DFT results

N dangling bond (backed by two Si) with S in place of the N near the interface of SiO2 on Si3N4, 4.4 Å into the amorphous Si3N4 from interface 1 by TASK (remark: one site in one model; shallow levels aren't counted) -> stable charge state q for any E$_{F}$ in the a-Si$_{3}$N$_{4}$ gap 0.00 e